Computed values

Q: What does HSE06-D3(BJ)//r2SCAN+rVV10 give for the reaction C3H9OSi* + H* → C3H10OSi at a full inhibitor layer of (dimethylamino)trimethylsilane (bound by SiMe3(NMe2) + H* → SiC3H9* + C2H7N; 2.8 per nm²) on hydroxyl-covered wurtzite ZnO(0001) (bridging OH coverage 5.6 nm⁻²) (1.44 nm² cell) (remark: r2SCAN+rVV10 missed its lab check on layers' densities and losses; the polar slab has an unscreened field; the saddle may be that of another motion)?
A: The reaction barrier is 1.59 eV.

Task: estimate the optB88-vdW//r2SCAN+rVV10 result for the reaction Ru(chd)(CO)3 → Ru(chd)(CO)2* + CO* (Ru(chd)(CO)3 = tricarbonyl(1,3-cyclohexadiene)ruthenium) on model Ru native oxide: disordered RuO2 overlayer on Ru(0001), 3.8 OH per nm² (1.57 nm² cell) (remark: r2SCAN+rVV10 missed its lab check on barriers; a lower, reacted state exists; its electronic state is in doubt; one patch of a glass that a learned potential made).
Answer: energy barrier with respect to the adsorbed state 0.89 eV

Task: estimate the r2SCAN+rVV10 result for the reaction Ru(dmbd)(CO)3 → Ru(dmbd)(CO)2* + CO (Ru(dmbd)(CO)3 = tricarbonyl(2,3-dimethylbutadiene)ruthenium) on chlorinated monoclinic HfO2(-111), with 2.3 terminal Cl and 6.9 bridging Cl per nm² (1.31 nm² cell) (remark: this method missed its lab check on barriers; includes the strain of a crowded layer).
Answer: energy barrier with respect to the adsorbed state 1.74 eV and ETS relative to the separated reactants 1.12 eV

Q: What does r2SCAN+rVV10 give for the reaction RuEt(CO)2* + H2 → RuH(CO)2* + C2H6 on amorphous Al2O3 with 7.2 OH per nm², carrying the product of O-H* + RuCpEt(CO)2 → O-RuEt(CO)2* + CpH (1.11 nm² cell) (remark: not checked against measurements; a higher saddle may lie on the way; one patch of a glass that a learned potential made; the precursor's own reaction is doubtful; the slab has a lower form)?
A: The energy barrier with respect to the adsorbed state is 0.55 eV and the ETS relative to the separated reactants is 0.49 eV.

Q: What does rev-vdW-DF2//r2SCAN+rVV10 give for the reaction Ru(dmbd)(CO)3 → RuC9H10O3* (in which its C bonds to the surface's N; Ru(dmbd)(CO)3 = tricarbonyl(2,3-dimethylbutadiene)ruthenium) on distorted bare cubic TaN(100) surface (1.54 nm² cell) (remark: r2SCAN+rVV10 missed its lab check on barriers; a structure isn't fully relaxed; includes a rearrangement of the surface; its electronic state is in doubt; the adsorbed molecule has a nearly broken bond; the ideal slab's distortion is peculiar to this cell)?
A: The energy barrier with respect to the adsorbed state is 1.22 eV.

Task: estimate the optB88-vdW//r2SCAN+rVV10 result for the reaction Ru(acac)2(CO)2 → Ru(acac)2(CO)* + CO (Ru(acac)2(CO)2 = bis(acetylacetonato)dicarbonylruthenium) on TiN(111) covered by a complete O layer continuing the N sublattice, with H on one third of the O atoms (1.62 nm² cell) (remark: r2SCAN+rVV10 missed its lab check on barriers; the saddle may be that of another motion).
Answer: energy barrier with respect to the adsorbed state 1.80 eV and ETS relative to the separated reactants 0.57 eV

Q: What does rev-vdW-DF2//r2SCAN+rVV10 give for the reaction 2 SiC4H11O3* → SiC4H12O3* + C4H9 + SiHO3* at a full inhibitor layer of butyltrihydroxysilane (bound by Si(nBu)(OH)3 → SiC4H11O3* + ½ H2; 5.1 per nm²) on bare Ru(0001) surface (1.57 nm² cell) (remark: r2SCAN+rVV10 missed its lab check on layers' densities and losses)?
A: The reaction barrier is 2.56 eV.

Task: estimate the rev-vdW-DF2//r2SCAN+rVV10 result for the reaction Cl* + PH2(tBu) → H* + PH(tBu)Cl (PH2(tBu) = (tert-butyl)phosphine) on Cl-terminated Si0.5Ge0.5(100)-(2×1) (one Cl per dimer atom) (1.22 nm² cell) (remark: r2SCAN+rVV10 missed its lab check on barriers; a lower path may exist; a lower, reacted state exists; one random arrangement of the alloy).
Answer: energy barrier with respect to the adsorbed state 1.96 eV

Task: estimate the rev-vdW-DF2//r2SCAN+rVV10 result for the reaction MoCl5 → MoCl5* (between the inhibitors) at a full inhibitor layer of FC6H4NH2 (bound by FC6H4NH2 → C6H5NF* + ½ H2; 2.7 per nm²) on bare W(110) surface (1.48 nm² cell) (remark: not checked against measurements; the adsorbed precursor is ionized, so this holds only at about one per cell; the inhibitors move aside, over an unknown barrier; the top may be a constrained point on the way into the layer).
Answer: energy barrier with respect to the adsorbed state 1.78 eV

Task: estimate the r2SCAN+rVV10 result for the reaction Si-H* + MoCl5 → Si-MoCl4* + HCl on β-Si3N4(0001) with Si-H and NH surface densities of 6.0 and 6.0 nm⁻² (1.50 nm² cell) (remark: this method missed its lab check on barriers; an approximate top, which may be no true saddle; includes a rearrangement of the surface; the adsorbed molecule has a nearly broken bond).
Answer: energy barrier with respect to the adsorbed state 1.60 eV

Q: What does rev-vdW-DF2//r2SCAN+rVV10 give for the reaction C5H15N2Si* → CH3* + C4H12N2Si* at a full inhibitor layer of tris(dimethylamino)(methyl)silane (bound by SiMe(NMe2)3 → SiC5H15N2* + C2H6N*; 1.3 per nm²) on bare Mo(110) surface (1.54 nm² cell) (remark: r2SCAN+rVV10 missed its lab check on layers' densities and losses; a higher saddle may lie on the way)?
A: The reaction barrier is 0.82 eV.

Q: What does optB88-vdW//r2SCAN+rVV10 give for the reaction Mo(PhEt)2 → Mo(PhEt)* + PhEt* (Mo(PhEt)2 = bis(ethylbenzene)molybdenum) on bare Co(0001) surface (1.47 nm² cell) (remark: r2SCAN+rVV10 missed its lab check on barriers; from a constrained structure, not a true saddle; the adsorbed molecule has a nearly broken bond)?
A: The energy barrier with respect to the adsorbed state is 0.15 eV.